MgZr3Ti2 [P4/mmm, #123], Mn_Mg center, 1 in 4 by r2SCAN+rVV10 => ΔE_sub 0.45 eV
YRhAl4Ge2 [R-3m, #166], Co_Rh center, 1 in 4 by OFR2 (remark: doubtful: it includes the strain energy of another functional's geometry) => ΔE_sub 1.14 eV
PtBr2I2 [C2/m, #12], Se_Br center, 1 in 10 by HSE06+D3(BJ) => ΔE_sub 1.67 eV
Zn3GaO4 [I-42m, #121], Al_Ga center, 1 in 4 by r2SCAN+rVV10 => ΔE_sub -2.57 eV
Ta4N5 [I4/m, #87], B_N center (5-fold site), 1 in 20 by PBEsol => ΔE_sub 2.40 eV
stannite Cu2ZnGeSe4, Co_Cu center, 1 in 8 by PBEsol => ΔE_sub 0.84 eV
ordered Si0.5Ge0.5 [Pmm2, #25], P_Si center (site 3 of 5), 1 in 16 by LDA (remark: doubtful: it includes the strain energy of another functional's geometry) => ΔE_sub 0.40 eV
SrRhAl4Si2 [P4/mmm], Tl substituting for Al, 1 in 16 by HSE06 => ΔE_sub 1.68 eV
Zr5Pb3Se [P6_3/mcm, #193], P_Se center, 1 in 4 by PBEsol => ΔE_sub -0.40 eV
orthorhombic MgSiN2, Mn_Si center, 1 in 8 by PET-OMat-S (machine-learned potential) => ΔE_sub 3.76 eV
orthorhombic CaGeO3 perovskite, Sn_Ca center, 1 in 8 by PET-MAD-S 1.6 (machine-learned potential) => ΔE_sub 5.86 eV
PbSn2S3 [P-3m1, #164], Sb_Pb center, 1 in 4 by HSE06 (remark: doubtful: it includes the strain energy of another functional's geometry) => ΔE_sub 1.22 eV